Computed values

We ran PET-MAD-S 1.6 (machine-learned potential) on zircon-type scandium orthophosphate ([110] axis strained uniaxially by +0.75%) and found that its E_strained − E_unstrained is 0.216 meV per atom and its axial stress under uniaxial loading (tensile positive) is 0.849 GPa.
We ran GGA-PBEsol on an atomically thin sheet of SnSSe (ε_biax = +2% in plane) and found that its E_strained − E_unstrained is 7.717 meV per atom and its average in-plane stress σ2D (+ tensile, − compressive) is 1.532 N/m.